Crystal & System & Functional & Remark & Result \\
\hline
amorphous Ga-Zn mixed oxide with a molar Ga-to-Zn ratio of 5:1 & O atom (bonded to 3 Ga; 2.73 Å from the defect) (the lower in coupling of 2 such) at an O vacancy with one H 2.9 Å away (charge -1; as H on metal; the missing O was bonded to 3 Ga; the metals nearest to the vacant site are Ga at 1.5 Å, Ga at 1.6 Å, Ga at 2.1 Å, Ga at 3.1 Å and Ga at 3.5 Å) & LAK on r2SCAN geometries & such values missed their lab check; a learned potential made the glass; metals trap two of the electrons & nuclear quadrupole coupling constant C_Q of ¹⁷O 4.87 MHz \\
Ga at the Si site near the SiO$_{2}$-on-GaN polar-face interfaces & 1.3 Å inside the a-SiO$_{2}$ layer, measured from interface 2 with the N-face (000-1) of GaN, site bonded to 1 N atoms and 3 O atoms & HSE06 & one site in one model & total spin moment in charge state 0 1 μ_B; shortest bond length of the Ga atom, to O, charge state 0 1.842 Å; IAO atomic charge of Ga for the defect in charge state 0 1.13 e; largest local magnetic moment by Hirshfeld analysis, on O, charge state 0 0.78 μ_B \\